Formula; Space group; Functional; Energy of formation [eV/atom]
orthorhombic Be2PN3; #36; r²SCAN; -1.2
orthorhombic CuNiFeS4; #74; r2SCAN+rVV10; -0.5